Simulation summary

| crystal | space group | system | method | result |
|---|---|---|---|---|
| HfZrSe4 (100) | I-4m2 | 7.9 Å slab | PBEsol | electron affinity 5.1 eV |
| Ag2GeS3 (010) | Cmc2_1 | 3.5 Å slab | PBEsol | ionization potential 5.3 eV |